Compound, Space group, Method, Calculated E_gap [eV]
tetragonal Ba3SbClBr2, No. 123, DFT (r2SCAN), 1.2